Calculated properties

- wurtzite Al0.67Sc0.33N with 2.08% Y on the cation sublattice, σ = 0, Al31Sc16YN48 SQS (one configuration), homogeneous P reversal, wurtzite → h-BN-like → inverted wurtzite: DFT (LDA) c-axis spontaneous polarization, half the polarization change on switching 106.7 μC/cm²
- wurtzite GaN with 8.33% B on the cation sublattice, film orientation (0001), biaxial strain 0%, one Ga44B4N48 SQS, switching path: uniform, via layered hexagonal: r2SCAN+rVV10 c-axis spontaneous polarization, half the polarization change on switching 138.3 μC/cm², average anion displacement during polarization switching, measured against the cations 1.253 angstrom, effective charge per anion over the polarization reversal path -2.97 e
- wurtzite GaN with 16.7% Y on the cation sublattice, film orientation (0001), biaxial strain -1%, one Ga40Y8N48 SQS, switching path: uniform, via layered hexagonal: DFT-PBEsol c-axis spontaneous polarization, half the polarization change on switching 125.2 μC/cm²
- wz-GaN:Sc (33.3 at.% of cations) with Sc in unbroken [0001] columns, zero stress, Ga32Sc16N48 supercell, homogeneous polarization switching via the layered hexagonal phase: DFT (r2SCAN) c-axis spontaneous polarization, half the polarization change on switching 116.4 μC/cm²
- wurtzite AlN with Sc on 33.3% of the cation sites, (0001) film at +1% biaxial strain, one quasi-random Al32Sc16N48 cell, uniform polarization reversal through the layered hexagonal structure: DFT (r2SCAN) c-axis spontaneous polarization, half the polarization change on switching 104.4 μC/cm²
- wurtzite GaN with 33.3% Gd on the cation sublattice, σ = 0, Ga32Gd16N48 SQS (one configuration), homogeneous P reversal, wurtzite → h-BN-like → inverted wurtzite: r2SCAN+rVV10 c-axis spontaneous polarization, half the polarization change on switching 107.5 μC/cm², average anion displacement during polarization switching, measured against the cations 1.202 angstrom, effective charge per anion over the polarization reversal path -3.00 e
- wurtzite GaN with 8.33% Gd on the cation sublattice, film orientation (0001), biaxial strain -3%, one Ga44Gd4N48 SQS, switching path: uniform, via layered hexagonal: DFT-PBEsol c-axis spontaneous polarization, half the polarization change on switching 140.2 μC/cm²
- wurtzite GaN with 4.17% B on the cation sublattice, film orientation (0001), biaxial strain -2%, one Ga46B2N48 SQS, switching path: uniform, via layered hexagonal: DFT-PBEsol c-axis spontaneous polarization, half the polarization change on switching 144.5 μC/cm²